Task: estimate the DFT (r2SCAN) result for the vacancy-F pair (V_Ga–F_N) in wurtzite gallium nitride (total spin moment of 2 μB in the +1 charge state and 1 μB in the 0 charge state) (remark: the spin is unsure).
Answer: offset ΔQ of the potential energy curve minima for charge states +1 and 0 1.38 amu^½ Å and largest atom displacement on changing charge state, +1/0 0.07 Å

Task: estimate the PBE0-D3(BJ)//ωB97X-D3(BJ) result for the reactant complex of the gas-phase reaction WCl5 + SiF(OH)(OSiH3)2 → W(OSiF(OSiH3)2)Cl4 + HCl (doublet; second reactant: a molecular model of a silanol beside a fluoride; surface modeled: silica) (remark: not checked against measurements; strong spin-orbit coupling is left out).
Answer: H(298 K) − ΣH(free reactants, 298 K) -75.8 kJ mol⁻¹

Task: estimate the rev-vdW-DF2//r2SCAN+rVV10 result for the reaction O-[C3H9Si]* + Zr(NMe2)4 → O-Zr(NMe2)3* + [C3H9Si]NMe2 (Zr(NMe2)4 = tetrakis(dimethylamido)zirconium) at a full inhibitor layer of (dimethylamino)trimethylsilane (bound by SiMe3(NMe2) + H* → SiC3H9* + C2H7N; 3.0 per nm²), less one molecule per cell, on hydroxylated monoclinic ZrO₂(-111) with 4.5 bridging OH nm⁻² (simulation cell cross-section 1.33 nm²) (remark: not checked against measurements).
Answer: energy change of reaction from isolated reactants to adsorbed products 0.10 eV and energy of the separated products relative to the separated reactants -0.29 eV

Q: What does r2SCAN+rVV10 give for one HCl molecule in amorphous SiO2 of low density (at one cell's bottleneck, in a ring of 9 Si and 9 O atoms, centred 2.72 Å from the nearest atom of the undisturbed glass, closest contact H to O 2.71 Å) (remark: the glass is a bond-switching model; the top is approximate, as no saddle converged)?
A: The length of the diffusive jump over the energy barrier is 5.3 Å, the largest net atomic displacement in the glass network on barrier crossing is 0.1 Å, the single-jump E_a from the less stable side (coarser settings) is 0.19 eV and the hopping barrier for that one jump from its deeper minimum, using coarser settings is 0.20 eV.

Task: estimate the DFT (r2SCAN) result for bulk Si (Fd-3m) containing Te_Si defects at a site fraction of 1.85% (9.2×10²⁰ cm⁻³) (periodic dopants in the neutral charge state, lattice vectors of the r2SCAN-relaxed undoped host, spin-orbit effects omitted) (remark: not checked against measurements).
Answer: shift with doping of the lowest-lying state of the split conduction band minimum (CBM) -0.162 eV, spectral weight carried by the lowest level arising from the conduction-band-edge splitting 87 %, change in energy on doping of the second-lowest level arising from the conduction band edge splitting 0.171 eV and CB-edge spectral weight in the 2nd-lowest split level 8 %

Task: estimate the r2SCAN+rVV10 result for wurtzite GaN co-doped with Mg (4.17% of cation sites) and Sn (4.17% of cation sites) (unstressed, disorder represented by a single Ga₄₄Mg₂Sn₂N₄₈ quasirandom cell).
Answer: mean Born effective charge of N, ⊥ c -2.63 e and mean transverse (Born) effective charge Z*_T of N for displacement and polarization along c -2.77 e

Q: What does transition-state theory on rev-vdW-DF2//r2SCAN+rVV10 (no better than guessing on published processes) give for the initial uptake of MoCl5 after the inhibitor (dimethylamino)trimethylsilane (100 Pa; a full layer wherever it stays) on bare Mo(110) surface against an AlN(0001) surface with mixed NH₂/NH₃ termination, three NH₂ for every NH₃ on the top Al atoms (partial pressure of the precursor: 10 Pa) (remark: this method missed its lab check on sticking probabilities; first steps on ideal surfaces, not a film's selectivity; this approach missed its lab check on selectivity; uptake on AlN may be too low; uptake on Mo(110) may be too high)?
A: The decadic logarithm of the uptake rate ratio r(Mo(110))/r(AlN) at 250 °C is 4.6, the decadic logarithm of the uptake rate ratio r(Mo(110))/r(AlN) at 400 °C is 4.7 and the decadic logarithm of the uptake rate ratio r(Mo(110))/r(AlN) at 550 °C is 4.7.

Q: What does hybrid DFT (HSE06) give for an O vacancy with added NH near the interface of amorphous SiO2 on amorphous InGaZnO4 (model 2) (6.6 Å into the amorphous InGaZnO4 from interface 1) (remark: one site in one model; the glass itself may hold the carrier; the passivant doesn't stay bonded at the defect; this method missed its lab check)?
A: The defect level (+2/+1) above E_V of a-InGaZnO₄ is 0.66 eV and the defect level (+1/0) above E_V of a-InGaZnO₄ is 0.81 eV.

Q: What does r2SCAN+rVV10 give for a vacuum-separated HfO₂ (001) slab containing 12 cation planes and constructed from the non-centrosymmetric orthorhombic structure (space group Pca2_1) (polar axis [001], coverage of 2 H₂O per 26 Å² on each face, with 1 H⁺ per 26 Å² shifted from the positive face to the negative face) (remark: not checked against measurements)?
A: The mean cation q_Bader (cation layer 1 from the +P face) is 2.67 e, the mean cation q_Bader (cation layer 2 from the +P face) is 2.66 e, the mean cation q_Bader (cation layer 3 from the +P face) is 2.66 e, the mean cation q_Bader (cation layer 4 from the +P face) is 2.66 e, the mean cation q_Bader (cation layer 5 from the +P face) is 2.66 e and the mean cation q_Bader (cation layer 6 from the +P face) is 2.66 e.

Task: estimate the PBEsol ΔSCF on r2SCAN+rVV10 geometries result for an N atom (bonded to N, and to Ta of the surface) of intact adsorbed N2O on clean (100) facet of the cubic polymorph of TaN (distorted structure) (adsorbed at a surface density of 0.65 × 10¹⁴ per cm²) (remark: not checked against measurements; the thin slab distorts; the surface is metastable, as it has a lower form; the slab is probably too thin, so it may be 0.4 eV off; at best metastable, as a reacted form is lower).
Answer: N 1s XPS BE shift (ref. N bonded to N in N₂O gas, adsorbate-free surface WF added) -7.62 eV

Q: What does hybrid DFT (HSE06) give for Sb on Sc's site in cubic Sc2O3 (Ia-3) (on the 8a site with 6 O neighbours at a mean 2.12 Å) (remark: a further charge may be stable)?
A: The max. stable charge state q is 2 e and the minimum stable charge q_min is 0.00 e.

Q: What does RPBE//rev-vdW-DF2 give for CHC/Mo₅Si₃(110) adlayer system with Si termination (cell cross-section 1.01 nm^2) (remark: not checked against measurements; the surface itself rearranges; lies above a mixture of thinner and denser layers in rev-vdW-DF2)?
A: The E_form per adsorbate (mean, 6.0 nm⁻², reference states CH₄(g), H₂(g)) is 3.99 eV.